Calculations on MgHf4InN2 in P-6m2 with LDA (remark: doubtful: it includes the strain energy of another functional's geometry) yield an energy of formation of -1.29 eV per atom.

With GGA-PBEsol, we obtain for PbSiSn$_2$ in P3m1 a density of states within about 0.2 eV of the Fermi level of 0.201 states/eV per atom, a shear modulus (Hill average) of 19.65 GPa, a Young's modulus (Hill average) of 51.32 GPa, an elastic constant C11 of 70.10 GPa, an elastic constant C12 of 34.22 GPa and an elastic constant C13 of 24.82 GPa.

Calculations on Na2ScO6Br in R-3 (on the lattice of Na2ScO6I) with r²SCAN (remark: without LO-TO splitting) yield a top optical phonon of 697 cm⁻¹.

Calculations on BaCuLuSe$_3$ in Cmcm with HSE yield an energy of formation of -1.79 eV per atom.

Calculations on Ge$_2$Mo$_2$NbZr in P4mm with r²SCAN yield a density of 8.512 g/cm³, a mean distance to the nearest neighbour of 2.691 Å, a lattice constant a of 3.747 Å, a lattice constant c of 7.244 Å and a mean distance from the Mo site to its 8 nearest neighbours of 2.680 Å.

With GLLB-SC, we obtain for CdBe2S2Se in Imm2 (-0.8% uniaxial strain along [100]) a computed smallest direct gap of 2.912 eV.

With HSE, we obtain for CuNiZn$_2$ in P4/mmm a volume of 12.5 Å³ per atom.

Calculations on InAl3PSb3 in R3m with PET-MAD-S 1.6 (machine-learned potential) yield an elastic constant C44 of 23.13 GPa, a Poisson's ratio (Hill average) of 0.285, a Vickers hardness (empirical estimate) of 4.046 GPa, a longitudinal speed of sound in a polycrystal of 4.543 km/s, a transverse speed of sound in a polycrystal of 2.492 km/s and an elastic Debye temperature of 270.9 K.

Calculations on InNiY$_2$ in P4/mmm with HISS (remark: doubtful) yield a mean Fermi velocity of 7.133 10⁵ m/s.

Calculations on LuNaO$_6$Sb$_2$ in R3 with SevenNet-l3i5 (machine-learned potential) yield an energy of formation of -1.98 eV per atom.

With r²SCAN, we obtain for PtIrSi in P4/nmm (on the lattice of PtNiSi) a mean distance to the nearest neighbour of 2.252 Å and a mean distance from the Ir site to its 12 nearest neighbours of 2.579 Å.

Calculations on ordered PbCdSe$_{0.5}$Te$_{1.5}$ in Pm with r²SCAN yield a hole mass (harmonic mean over directions) of 0.695 m_e.